| formula | symmetry | case | experimental value | functional | remark | result |
|---|---|---|---|---|---|---|
| AuGaS2 | P3m1, no. 156 | - | - | MACE-MPA-0 (machine-learned potential) | - | frequency of the lowest Γ-point optical mode (negative values denote imaginary frequencies) 24.31 cm^-1 |
| GaInAsSb | Pmm2, no. 25 | under uniaxial strain of +1% in the [010] direction | - | PET-OMat-S (machine-learned potential) | - | frequency of the lowest Γ-point optical mode (negative values denote imaginary frequencies) 49.56 cm^-1 |
| ordered ZnS0.5Te0.5 | P-4m2, no. 115 | biaxial ε∥ = -2.25%, (110) plane | - | GGA-PBEsol | - | frequency of the lowest Γ-point optical mode (negative values denote imaginary frequencies) 64.57 cm^-1 |
| HfZrSe4 | - | sheet | - | r²SCAN | - | frequency of the lowest Γ-point optical mode (negative values denote imaginary frequencies) 55.39 cm^-1 |
| ordered Ta0.6Nb0.4Ru | P4/mmm, no. 123 | - | - | PET-MAD-S 1.6 (machine-learned potential) | doubtful: it relaxed to a cell whose proportions differ from the given one's by over 8% | frequency of the lowest Γ-point optical mode (negative values denote imaginary frequencies) 44.20 cm^-1 |
| W5SnSi9 | Fmm2 | - | - | PET-OMat-S (machine-learned potential) | - | frequency of the lowest Γ-point optical mode (negative values denote imaginary frequencies) 81.76 cm^-1 |
| calcium titanium trioxide | P4mm, no. 99 | lattice parameters set to SrTiO3 values | unstrained CaTiO3 (Pnma): electronic permittivity 6 (from n squared); unstrained CaTiO3 (perovskite, optically isometric): refractive index 2.38 (at 589 nm, stabilised by a few per cent calcium aluminate in solid solution); unstrained CaTiO3 (perovskite, orthorhombic, Pnma): size of the birefringence 0.002 (single crystal, at 589 nm) | GGA-PBEsol | - | frequency of the lowest Γ-point optical mode (negative values denote imaginary frequencies) 60.74 cm^-1; ε∞ (isotropic average) 5.692; long-wavelength index of refraction (isotropic average) 2.386; Δn (ne − no) -0.085 |
| orthorhombic tridymite (silicon(IV) oxide) | C2221, no. 20 | biaxial ε∥ = -2.4%, (001) plane | unstrained SiO2 (amorphous, fused silica glass): refractive index 1.458 (at 589 nm); unstrained SiO2 (α-quartz, P3121): electronic permittivity 2.4 | GGA-PBE | - | frequency of the lowest Γ-point optical mode (negative values denote imaginary frequencies) 40.84 cm^-1; ε∞ (isotropic average) 2.243; long-wavelength index of refraction (isotropic average) 1.498 |